When ThW6Se6S2 (R-3) is calculated with r2SCAN+rVV10, the total magnetic moment per atom is 0.00 Bohr magnetons per atom.

When Sc2CoIn (Fm-3m) is calculated with r2SCAN, the total magnetic moment per atom is 0.00 Bohr magnetons per atom.

We ran r2SCAN on LiTa5Os4 (C2/m) and found that its total magnetic moment per atom is 0.00 Bohr magnetons per atom.

When C15 CaNi2 is calculated with r2SCAN (remark: the magnetic order is undecided), the total magnetic moment per atom is 0.13 Bohr magnetons per atom.

We ran r2SCANh on La11TcTe12S6 (Cm) and found that its total magnetic moment per atom is 0.00 Bohr magnetons per atom.

We ran r2SCAN+rVV10 on NaAgGeSeS2 (Cc) and found that its total magnetic moment per atom is 0.00 Bohr magnetons per atom.

When ThAgSbO (P4/nmm) is calculated with r2SCAN, the total magnetic moment per atom is 0.00 Bohr magnetons per atom.

We ran r2SCAN on TiCoRu2Al2 (P-3m1) and found that its total magnetic moment per atom is 0.00 Bohr magnetons per atom.

When barium cuprate (Cmcm) is calculated with r2SCAN+U, the total magnetic moment per atom is 0.00 Bohr magnetons per atom.

When Sr3Pd15Bi2 (P4/mmm) is calculated with r2SCAN, the total magnetic moment per atom is 0.00 Bohr magnetons per atom.

We ran r2SCAN on Tm2Ru3Ge5 (Ibam) (remark: 4f moments left out) and found that its total magnetic moment per atom is 0.00 Bohr magnetons per atom.

We ran r2SCAN on Tm2Fe2Br (P63/mmc) (remark: 4f moments left out; the magnetic order is undecided) and found that its total magnetic moment per atom is 0.00 Bohr magnetons per atom.

We ran r2SCAN on Zr2TaC2Sb2 (R-3m) and found that its total magnetic moment per atom is 0.00 Bohr magnetons per atom.

We ran r2SCAN on BiTaO3 (Fd-3m) and found that its total magnetic moment per atom is 0.00 Bohr magnetons per atom.

When Cs3YI6 (P21/c) is calculated with PBE0, the total magnetic moment per atom is 0.00 Bohr magnetons per atom.

When LaCu16Be7AlGe7Se32 (P-42m) is calculated with HSE06, the total magnetic moment per atom is 0.00 Bohr magnetons per atom.

We ran r2SCAN on TaSbO4 (Cc) and found that its total magnetic moment per atom is 0.00 Bohr magnetons per atom.

We ran r2SCAN on SnO(SO4) (C2/c) and found that its total magnetic moment per atom is 0.00 Bohr magnetons per atom.

When Na5Bi4S9 (I4/mmm) is calculated with r2SCAN+rVV10, the total magnetic moment per atom is 0.00 Bohr magnetons per atom.

We ran r2SCAN+U on GaVO4 (P3121) and found that its total magnetic moment per atom is 0.00 Bohr magnetons per atom.

When Pb2UO5 (Pbca) is calculated with HSE06+D3, the total magnetic moment per atom is 0.00 Bohr magnetons per atom.

When Pa3BrO8 (C2/m) is calculated with r2SCAN+rVV10, the total magnetic moment per atom is 0.00 Bohr magnetons per atom.

We ran r2SCAN+U on BiCoO4 (I41md) and found that its total magnetic moment per atom is 0.00 Bohr magnetons per atom.

When Hf4Tl2C3 (C2/m) is calculated with r2SCAN, the total magnetic moment per atom is 0.00 Bohr magnetons per atom.

We ran r2SCAN on LiSrGaAl2N4 (P-1) and found that its total magnetic moment per atom is 0.00 Bohr magnetons per atom.

When Ca3AlO (Pm-3m) is calculated with r2SCAN (remark: the magnetic order is undecided), the total magnetic moment per atom is 0.10 Bohr magnetons per atom.

We ran r2SCAN+U+rVV10 on copper molybdate (C2/m) and found that its total magnetic moment per atom is 0.00 Bohr magnetons per atom.

When Rb9Sc8O16 (Pmm2) is calculated with r2SCAN+rVV10, the total magnetic moment per atom is 0.00 Bohr magnetons per atom.

We ran r2SCAN on Ta4Co6Rh5Ir (I-4m2) and found that its total magnetic moment per atom is 0.38 Bohr magnetons per atom.

When W3N4 (R-3m) is calculated with r2SCAN+rVV10, the total magnetic moment per atom is 0.00 Bohr magnetons per atom.

We ran r2SCAN on Hg3Zn2Be5Te10 (I-4) and found that its total magnetic moment per atom is 0.00 Bohr magnetons per atom.

When MoOsB4 (P-6m2) is calculated with r2SCAN, the total magnetic moment per atom is 0.00 Bohr magnetons per atom.